Calculated properties

When a (110) slab of orthorhombic Ga1 La2 Rh2 [No. 64] (film 5.1 angstroms in thickness) is calculated with PET-OMat-S (machine-learned potential), the E_surf is 0.93 J/m².